Compound & Symmetry & System & Method & Remark & Result & observed \\
\hline
SnSi3 & Imm2 & - & PET-OMat-S (machine-learned potential) & - & ΔEf 0.1 eV per atom & - \\
cubic VZn3 intermetallic & #225 & - & PBEsol+SOC & - & DOS within ~0.2 eV of EF 0.733 states/eV per atom; largest single-atom μ_orb (magnitude) 0.050 μ_B & - \\
rhombohedral BaAsO3 & #160 & - & DFT-LDA & - & calculated E_gap 1.5 eV & - \\
orthorhombic ordered In0.6Ga0.2Al0.2P & #44 & - & HSE & - & calculated lowest direct bandgap 1.935 eV & - \\
MgZnO2 & R-3m & +1.6% uniaxial strain along [0001] & rigid-ion Morse (force field) & - & E_strain 2.103 meV per atom; uniaxial stress (tension positive) 4.565 GPa & - \\
rhombohedral Ta2Co3Cu intermetallic & #166 & - & SevenNet-l3i5 (machine-learned potential) & - & ΔEf -0.2 eV per atom & - \\
monoclinic scandium chromium nitride Sc2CrN3 & #12 & - & DFT-LDA & - & maximum local spin moment 2.317 μ_B & - \\
rhombohedral ordered Mg0.25Hg0.75S0.5Se0.5 & #160 & - & r²SCAN & - & frequency of the lowest Γ-point optical mode (negative values denote imaginary frequencies) 18.30 cm-1 & - \\
tetragonal Co2Ni3Ag intermetallic & #123 & -0.75% equibiaxial strain in (001) & GGA-PBEsol & without LO-TO splitting & maximum zone-center phonon frequency (no LO-TO splitting) 281 cm-1 & - \\
monoclinic BaMnSO & #11 & -1% equibiaxial strain in (010) & HSE & - & volume 20 Å³ per atom & - \\
monoclinic ordered Cd0.75Zn0.25S0.75Te0.25 & #6 & +1% equibiaxial strain in (010) & Stillinger-Weber (force field) & - & frequency of the lowest Γ-point optical mode (negative values denote imaginary frequencies) 78.48 cm-1 & - \\
rhombohedral ordered Ga0.5In0.5As0.25Sb0.75 & #160 & - & HSE & - & calculated E_gap 0.0 eV & - \\
monoclinic BiSb3Te6 & #6 & - & PET-OMAD-S+D3(BJ) (machine-learned potential) & - & bulk modulus B 47 GPa & Bi0.5Sb1.5Te3 (alloy, R-3m): bulk modulus = 43.7 GPa (initial sample before powdering, 4 mass% excess Te, ultrasonic) \\
cubic Sc3NiAl4 intermetallic & #229 & - & GGA-PBEsol & doubtful: the cell and its end members may not have kept one structure & mixing energy relative to ScAl and NiAl in the Pm-3m structure 180.0 meV per atom & - \\
orthorhombic Ca2NiPtGa intermetallic & #44 & pressure: 6 GPa & MS-PBEl & - & volume 19 Å³ per atom & - \\
tetragonal Sc3Pd2Au intermetallic & #123 & using the Sc3Pd2Cu cell parameters & GGA-PBEsol & - & DOS within ~0.2 eV of EF 0.752 states/eV per atom & - \\